DFT results

r2SCAN meta-GGA predicts that a neutral missing oxygen atom (site 1 of 2) in rhombohedral Hf4O (R-3) (simulation box of 30 atoms) has a computed ε(lowest unoccupied) − ε(highest occupied) of 0.000 eV.